Simulation summary

r2SCAN gives Zn(OH)2·H2O (space group R3) a formation energy of -1.15 eV/atom.
r2SCAN+U predicts that Ni₂GdO₄ (space group P2₁/c) has a formation energy of -2.02 eV/atom.
r2SCAN predicts that TiSe (titanium monoselenide) (space group P6₃/mmc) has a formation energy of -1.22 eV/atom. Measurements on TiSe (phase not stated) find a formation enthalpy of -1.15 eV/atom (298.15 K, provisional value, uncertainty 42 kJ/mol, phase homogeneity range uncertain, calorimetry).
PBEsol predicts that MgNb6O16 (space group P1) has a formation energy of -2.70 eV/atom.
r2SCAN gives CuBiO₂ (space group P2₁/m) a formation energy of -0.97 eV/atom.
r2SCAN predicts that PbCs₂Ge (space group Ibca) has a formation energy of -0.33 eV/atom.
r2SCAN+rVV10 gives Al₅Zn₃SiSb₃Te₄ (space group Pm) a formation energy of -0.32 eV/atom.
r2SCAN predicts that CrZnKO₄F (space group Pna2₁) has a formation energy of -2.11 eV/atom.
r2SCAN+rVV10 gives PrRb₂SbSe₄ (space group P2₁/m) a formation energy of -1.39 eV/atom.
r2SCAN gives Nb₂TiCaBa₄O₁₂ (space group P6₃mc) a formation energy of -3.27 eV/atom.
r2SCAN predicts that L10 NiFe has a formation energy of -0.10 eV/atom.
HSE06+D3 gives Pd₃P₄S₂ (space group P2₁/c) a formation energy of -0.56 eV/atom.
r2SCAN+rVV10 predicts that TiZr₂S₃Cl₃ (space group P2₁/m) has a formation energy of -1.86 eV/atom.
r2SCAN+rVV10 predicts that MgSnN₂ (magnesium tin nitride) (space group R3̄m) has a formation energy of -0.52 eV/atom.
r2SCAN+U gives BaCuO2(O2) (space group P-1) a formation energy of -1.32 eV/atom.
r2SCAN+rVV10 gives Al₃AsS₃ (space group P6₃mc) a formation energy of -1.02 eV/atom.